First-principles data

crystal; symmetry; system; method; remark; result
platinum monosulfide (PtS); P42/mmc, No. 131; hole-type charge carriers; PBEsol on HSE06 bands + SOC; Along at least one direction, the mobility isn't converged; "transport effective mass along the a axis at 300 K 0.43 mₑ; conductivity effective mass m*σ along c (T = 300 K) 3.4 mₑ"
phenacite-type germanium(IV) nitride; -; n-type conduction; PBEsol on HSE06 bands; -; "transport effective mass along the a axis at 300 K 0.29 mₑ; conductivity effective mass m*σ along c (T = 300 K) 0.25 mₑ"
orthorhombic MgSiN2; Pna21; holes; PBEsol on HSE06 bands; -; "transport effective mass along the a axis at 300 K 3.0 mₑ; 300 K effective mass for conductivity in the b direction 2.0 mₑ; conductivity effective mass m*σ along c (T = 300 K) 1.0 mₑ"
wurtzite magnesium selenide; -; hole-type charge carriers; PBEsol on HSE06 bands + SOC; The power factor isn't converged with the carriers' mesh of wavevectors; "transport effective mass along the a axis at 300 K 2.2 mₑ; conductivity effective mass m*σ along c (T = 300 K) 0.75 mₑ"
MgZnO2; Pmc21; electrons; PBEsol on HSE06 bands; -; "conductivity mass (300 K) 0.33 mₑ; all-valley density-of-states mass m_DOS at 300 K 0.32 mₑ; effective density of states (300 K) 0.45 ×10¹⁹ per cm³; S (model, 1e18 cm⁻³, 300 K) -310 μV K⁻¹; high-frequency dielectric constant 3.20; static relative permittivity 7.1"
delafossite AgAlO2; R-3m; holes; PBEsol on HSE06 bands; "The mobility isn't shown to be converged with the carriers' mesh of wavevectors; The power factor isn't converged with the carriers' mesh of wavevectors"; "transport effective mass along the a axis at 300 K 1.2 mₑ; conductivity effective mass m*σ along c (T = 300 K) 1.4 mₑ"
ordered AlSb0.5As0.5; P-4m2, No. 115; hole-type charge carriers; PBEsol on HSE06 bands + SOC; -; "transport effective mass along the a axis at 300 K 0.33 mₑ; conductivity effective mass m*σ along c (T = 300 K) 0.56 mₑ"
beta-GaSe; P63/mmc; holes; PBEsol on HSE06 bands + SOC; -; "transport effective mass along the a axis at 300 K 1.5 mₑ; conductivity effective mass m*σ along c (T = 300 K) 0.17 mₑ"
rutile germanium oxide; P42/mnm, No. 136; n-type conduction; PBEsol on HSE06 bands; -; "transport effective mass along the a axis at 300 K 0.31 mₑ; conductivity effective mass m*σ along c (T = 300 K) 0.24 mₑ"
zircon scandium orthovanadate; -; hole-type charge carriers; PBEsol on HSE06 bands; -; "transport effective mass along the a axis at 300 K 2.8 mₑ; conductivity effective mass m*σ along c (T = 300 K) 6.2 mₑ"
cadmium diarsenide (CdAs2); I4122, No. 98; hole-type charge carriers; PBEsol on HSE06 bands + SOC; "Along at least one direction, the mobility isn't converged; The power factor isn't converged with the carriers' mesh of wavevectors"; "transport effective mass along the a axis at 300 K 0.72 mₑ; conductivity effective mass m*σ along c (T = 300 K) 0.39 mₑ"
Mg4Te3Se; P-4m2; holes; PBEsol on HSE06 bands + SOC; -; "transport effective mass along the a axis at 300 K 0.81 mₑ; conductivity effective mass m*σ along c (T = 300 K) 1.8 mₑ"
wurtzite cadmium(II) sulfide; -; hole-type charge carriers; PBEsol on HSE06 bands + SOC; -; "transport effective mass along the a axis at 300 K 1.2 mₑ; conductivity effective mass m*σ along c (T = 300 K) 1.5 mₑ"
chalcopyrite silver aluminum diselenide; -; n-type conduction; PBEsol on HSE06 bands; -; "transport effective mass along the a axis at 300 K 0.18 mₑ; conductivity effective mass m*σ along c (T = 300 K) 0.17 mₑ"
chalcopyrite magnesium germanium diphosphide; -; n-type conduction; PBEsol on HSE06 bands + SOC; -; "transport effective mass along the a axis at 300 K 0.35 mₑ; conductivity effective mass m*σ along c (T = 300 K) 0.45 mₑ"
ilmenite-type zinc metagermanate; R-3, No. 148; hole-type charge carriers; PBEsol on HSE06 bands; "The mobility isn't shown to be converged with the carriers' mesh of wavevectors; At their thermal speed the carriers would travel less than 0.5 nm between collisions, so transport in bands, which the calculation assumes, doesn't hold"; "transport effective mass along the a axis at 300 K 4.5 mₑ; conductivity effective mass m*σ along c (T = 300 K) 1.8 mₑ"
wurtzite magnesium telluride; -; n-type conduction; PBEsol on HSE06 bands + SOC; -; "transport effective mass along the a axis at 300 K 0.20 mₑ; conductivity effective mass m*σ along c (T = 300 K) 0.18 mₑ"
germanium(IV) sulfide (GeS2); I-42d, No. 122; n-type conduction; PBEsol on HSE06 bands + SOC; -; "transport effective mass along the a axis at 300 K 1.4 mₑ; conductivity effective mass m*σ along c (T = 300 K) 0.73 mₑ"
HfSiO4; I41/amd; electrons; PBEsol on HSE06 bands; -; "transport effective mass along the a axis at 300 K 1.5 mₑ; conductivity effective mass m*σ along c (T = 300 K) 12 mₑ"
CdI2-type zirconium(IV) selenide; -; n-type conduction; PBEsol on HSE06 bands; The power factor isn't converged with the carriers' mesh of wavevectors; "transport effective mass along the a axis at 300 K 0.41 mₑ; conductivity effective mass m*σ along c (T = 300 K) 1.5 mₑ"
2H-WSe2; P63/mmc; holes; PBEsol on HSE06 bands + SOC; -; "transport effective mass along the a axis at 300 K 0.60 mₑ; conductivity effective mass m*σ along c (T = 300 K) 1.1 mₑ"
sinoite (disilicon dinitride oxide); -; hole-type charge carriers; PBEsol on HSE06 bands; -; "transport effective mass along the a axis at 300 K 2.6 mₑ; 300 K effective mass for conductivity in the b direction 2.0 mₑ; conductivity effective mass m*σ along c (T = 300 K) 5.0 mₑ"
ordered Hf0.5Zr0.5O2; P21, No. 4; n-type conduction; PBEsol on HSE06 bands + SOC; Along at least one direction, the mobility isn't converged; "transport effective mass along the a axis at 300 K 2.7 mₑ; 300 K effective mass for conductivity in the b direction 2.0 mₑ; conductivity effective mass m*σ along c (T = 300 K) 4.3 mₑ"
tetragonal AGS; -; n-type conduction; PBEsol on HSE06 bands; -; "transport effective mass along the a axis at 300 K 0.21 mₑ; conductivity effective mass m*σ along c (T = 300 K) 0.19 mₑ"
orthorhombic YF3; Pnma; electrons; PBEsol on HSE06 bands; "Along at least one direction, the mobility isn't converged; At their thermal speed the carriers would travel less than 0.5 nm between collisions, so transport in bands, which the calculation assumes, doesn't hold"; "transport effective mass along the a axis at 300 K 16 mₑ; 300 K effective mass for conductivity in the b direction 2.3 mₑ; conductivity effective mass m*σ along c (T = 300 K) 2.0 mₑ"
1T-PtS2; P-3m1; holes; PBEsol on HSE06 bands + SOC; Along at least one direction, the mobility isn't converged; "transport effective mass along the a axis at 300 K 1.1 mₑ; conductivity effective mass m*σ along c (T = 300 K) 0.71 mₑ"
γ-indium(II) selenide; R3m, No. 160; n-type conduction; PBEsol on HSE06 bands + SOC; The mobility isn't shown to be converged with the carriers' mesh of wavevectors; "transport effective mass along the a axis at 300 K 0.15 mₑ; conductivity effective mass m*σ along c (T = 300 K) 0.11 mₑ"